DFT results

At the r²SCAN level, vanadium indium carbide (V2InC) (space group #194) shows a minimum over directions of the r2SCAN phonon-limited resistivity ρ at 300 K of 23.43 μΩ-cm, a maximum-to-minimum directional resistivity ratio from the r²SCAN functional of 1.53, a phonon contribution to the resistivity at 77 K (Ziman formula, r2SCAN meta-GGA) of 2.23 μΩ-cm, a temperature coefficient of the phonon-limited resistivity at 300 K in r2SCAN of 0.427 % per K, a Drude mean free time of electrons at 300 K from the r2SCAN functional of 13.6 fs and a ħω_p (r²SCAN) of 3.68 eV. According to r²SCAN, HfCoAl2 intermetallic (space group #63) has a minimum over directions of the r2SCAN phonon-limited resistivity ρ at 300 K of 16.76 μΩ-cm, a maximum-to-minimum directional resistivity ratio from the r²SCAN functional of 2.84, a phonon contribution to the resistivity at 77 K (Ziman formula, r2SCAN meta-GGA) of 4.00 μΩ-cm, a temperature coefficient of the phonon-limited resistivity at 300 K in r2SCAN of 0.371 % per K, a Drude mean free time of electrons at 300 K from the r2SCAN functional of 11.8 fs and a ħω_p (r²SCAN) of 3.93 eV. According to r²SCAN, Ta4CN (space group C2/m) has a minimum over directions of the r2SCAN phonon-limited resistivity ρ at 300 K of 13.82 μΩ-cm, a maximum-to-minimum directional resistivity ratio from the r²SCAN functional of 1.39, a phonon contribution to the resistivity at 77 K (Ziman formula, r2SCAN meta-GGA) of 2.31 μΩ-cm, a temperature coefficient of the phonon-limited resistivity at 300 K in r2SCAN of 0.398 % per K, a Drude mean free time of electrons at 300 K from the r2SCAN functional of 9.5 fs and a ħω_p (r²SCAN) of 5.57 eV. At the r²SCAN level, cadmium titanium nitride (CdTi4N3) (space group #194) shows a minimum over directions of the r2SCAN phonon-limited resistivity ρ at 300 K of 40.78 μΩ-cm, a maximum-to-minimum directional resistivity ratio from the r²SCAN functional of 1.75, a phonon contribution to the resistivity at 77 K (Ziman formula, r2SCAN meta-GGA) of 4.15 μΩ-cm, a temperature coefficient of the phonon-limited resistivity at 300 K in r2SCAN of 0.428 % per K, a Drude mean free time of electrons at 300 K from the r2SCAN functional of 10.5 fs and a ħω_p (r²SCAN) of 3.12 eV. According to r²SCAN, Ta2Si (space group I4/mcm) has a minimum over directions of the r2SCAN phonon-limited resistivity ρ at 300 K of 27.98 μΩ-cm, a maximum-to-minimum directional resistivity ratio from the r²SCAN functional of 1.55, a phonon contribution to the resistivity at 77 K (Ziman formula, r2SCAN meta-GGA) of 6.16 μΩ-cm, a temperature coefficient of the phonon-limited resistivity at 300 K in r2SCAN of 0.362 % per K, a Drude mean free time of electrons at 300 K from the r2SCAN functional of 10.2 fs and a ħω_p (r²SCAN) of 3.63 eV. According to r²SCAN, Ti2TaSi6 (space group C222) has a minimum over directions of the r2SCAN phonon-limited resistivity ρ at 300 K of 11.76 μΩ-cm, a maximum-to-minimum directional resistivity ratio from the r²SCAN functional of 1.22, a phonon contribution to the resistivity at 77 K (Ziman formula, r2SCAN meta-GGA) of 0.91 μΩ-cm, a temperature coefficient of the phonon-limited resistivity at 300 K in r2SCAN of 0.421 % per K, a Drude mean free time of electrons at 300 K from the r2SCAN functional of 19.2 fs and a ħω_p (r²SCAN) of 4.49 eV. According to r²SCAN, Zr2Zn2In intermetallic (space group #65) has a minimum over directions of the r2SCAN phonon-limited resistivity ρ at 300 K of 31.08 μΩ-cm, a maximum-to-minimum directional resistivity ratio from the r²SCAN functional of 1.46, a phonon contribution to the resistivity at 77 K (Ziman formula, r2SCAN meta-GGA) of 6.22 μΩ-cm, a temperature coefficient of the phonon-limited resistivity at 300 K in r2SCAN of 0.356 % per K, a Drude mean free time of electrons at 300 K from the r2SCAN functional of 11.9 fs and a ħω_p (r²SCAN) of 3.35 eV. According to r²SCAN, hafnium vanadium boride (HfVB4) (space group #191) has a minimum over directions of the r2SCAN phonon-limited resistivity ρ at 300 K of 7.95 μΩ-cm, a maximum-to-minimum directional resistivity ratio from the r²SCAN functional of 1.46, a phonon contribution to the resistivity at 77 K (Ziman formula, r2SCAN meta-GGA) of 0.56 μΩ-cm, a temperature coefficient of the phonon-limited resistivity at 300 K in r2SCAN of 0.482 % per K, a Drude mean free time of electrons at 300 K from the r2SCAN functional of 16.3 fs and a ħω_p (r²SCAN) of 5.82 eV. According to r²SCAN, alpha-Ta5Si3 has a minimum over directions of the r2SCAN phonon-limited resistivity ρ at 300 K of 56.64 μΩ-cm, a maximum-to-minimum directional resistivity ratio from the r²SCAN functional of 1.54, a phonon contribution to the resistivity at 77 K (Ziman formula, r2SCAN meta-GGA) of 11.71 μΩ-cm, a temperature coefficient of the phonon-limited resistivity at 300 K in r2SCAN of 0.366 % per K, a Drude mean free time of electrons at 300 K from the r2SCAN functional of 10.7 fs and a ħω_p (r²SCAN) of 2.49 eV. At the r²SCAN level, Lu2ReIr3 intermetallic (space group #194) shows a minimum over directions of the r2SCAN phonon-limited resistivity ρ at 300 K of 20.38 μΩ-cm, a maximum-to-minimum directional resistivity ratio from the r²SCAN functional of 4.81, a phonon contribution to the resistivity at 77 K (Ziman formula, r2SCAN meta-GGA) of 7.76 μΩ-cm, a temperature coefficient of the phonon-limited resistivity at 300 K in r2SCAN of 0.352 % per K, a Drude mean free time of electrons at 300 K from the r2SCAN functional of 6.2 fs and a ħω_p (r²SCAN) of 4.28 eV. According to r²SCAN, LiHf2Al5 intermetallic (space group #55) has a minimum over directions of the r2SCAN phonon-limited resistivity ρ at 300 K of 9.30 μΩ-cm, a maximum-to-minimum directional resistivity ratio from the r²SCAN functional of 1.09, a phonon contribution to the resistivity at 77 K (Ziman formula, r2SCAN meta-GGA) of 1.10 μΩ-cm, a temperature coefficient of the phonon-limited resistivity at 300 K in r2SCAN of 0.393 % per K, a Drude mean free time of electrons at 300 K from the r2SCAN functional of 21.0 fs and a ħω_p (r²SCAN) of 4.93 eV.